Computed values

## Al-doped rutile TiO₂ with 2 Al replacing Ti and 1 O vacancy per 16 formula units, lowest arrangement found, (101) film clamped to the lattice of RuO2, space group P1, the ideal rutile cell's axes, single domain at 0 K and fixed strain
r²SCAN+rVV10 with PBEsol's Born charges and ε∞ results
remark: this method missed its lab check; the rutile cell can't hold a distortion that may lower it; functionals disagree over twofold along one direction; for one orientation of the dopants; the cell is polar, so this may be a frozen ferroelectric's response; undoped rutile TiO2 comes out much too soft
minimum principal static relative permittivity: 58.5
principal static dielectric constant ε2 (ε1 ≤ ε2 ≤ ε3): 95.3
maximum principal static relative permittivity: 398

## anatase TiO2 with 1 Pb for Ti and 2 interstitial H in 8 formula units, lowest arrangement found, stress-free, space group P2, the ideal anatase cell's axes a ≤ b, single domain at 0 K and fixed strain
DFT (LDA) results
remark: the same calculation in r2SCAN+rVV10 missed its lab check
minimum principal static relative permittivity: 26.2
principal static dielectric constant ε2 (ε1 ≤ ε2 ≤ ε3): 32.8
maximum principal static relative permittivity: 36.6

## rutile-phase TiO₂ containing 2 Ga and 1 Mo in place of Ti atoms per 8 formula units, lowest arrangement found, stress-free, space group Imm2, the ideal rutile cell's axes a ≤ b, single domain at 0 K and fixed strain
DFT-PBEsol results
remark: the same calculation in r2SCAN+rVV10 missed its lab check; the cell is polar, so this may be a frozen ferroelectric's response; undoped rutile TiO2 comes out much too soft
minimum principal static relative permittivity: 27.8
principal static dielectric constant ε2 (ε1 ≤ ε2 ≤ ε3): 66.0
maximum principal static relative permittivity: 197

## Ruddlesden-Popper Sr2TiO4, (001) film clamped to the lattice of SrMoO3, space group Fmm2, the ideal Ruddlesden-Popper cell's axes a ≤ b, single domain at 0 K and fixed strain
r²SCAN+rVV10 with PBEsol's Born charges and ε∞ results
remark: this method missed its lab check; functionals disagree on how polar it is; the cell is polar, so this may be a frozen ferroelectric's response
minimum principal static relative permittivity: 17.0
principal static dielectric constant ε2 (ε1 ≤ ε2 ≤ ε3): 409
maximum principal static relative permittivity: 860

## (110)-oriented rock-salt MgO/BeO superlattice, 3 and 1 cation planes in turn, stress-free, space group Pm, pseudocubic axes a ≤ b, single domain at 0 K and fixed strain
DFT (LDA) results
remark: not checked against measurements; r2SCAN+rVV10 misses the rise in permittivity seen in real (Be,Mg)O films
minimum principal static relative permittivity: 8.06
principal static dielectric constant ε2 (ε1 ≤ ε2 ≤ ε3): 8.60
maximum principal static relative permittivity: 10.5

## Mg-doped rutile TiO₂ with 1 Mg replacing Ti and 1 O vacancy per 8 formula units, lowest arrangement found, stress-free, space group Cm, the ideal rutile cell's axes a ≤ b, single domain at 0 K and fixed strain
DFT-PBEsol results
remark: the same calculation in r2SCAN+rVV10 missed its lab check; the cell is polar, so this may be a frozen ferroelectric's response; undoped rutile TiO2 comes out much too soft
minimum principal static relative permittivity: 71.8
principal static dielectric constant ε2 (ε1 ≤ ε2 ≤ ε3): 99.3
maximum principal static relative permittivity: 142

## 8-formula-unit BaTiO₃ perovskite supercell with 7 Zr substituted for Ti, one quasi-random cell, stress-free, space group P1, pseudocubic axes a ≤ b ≤ c, single domain at 0 K and fixed strain
DFT-PBEsol results
remark: the same calculation in r2SCAN+rVV10 missed its lab check; a very soft mode makes the permittivity uncertain along one axis; functionals disagree on whether it's polar; the cell is polar, so this may be a frozen ferroelectric's response
minimum principal static relative permittivity: 109
principal static dielectric constant ε2 (ε1 ≤ ε2 ≤ ε3): 143
maximum principal static relative permittivity: 191

## a (100) superlattice of rutile TiO2 and HfO2, 1 and 1 cation planes in turn, stress-free, space group Cmm2, the ideal rutile cell's axes, single domain at 0 K and fixed strain
DFT (LDA) results
remark: the same calculation in r2SCAN+rVV10 missed its lab check; the cell is polar, so this may be a frozen ferroelectric's response; undoped rutile TiO2 comes out much too soft
minimum principal static relative permittivity: 33.2
principal static dielectric constant ε2 (ε1 ≤ ε2 ≤ ε3): 36.4
maximum principal static relative permittivity: 38.8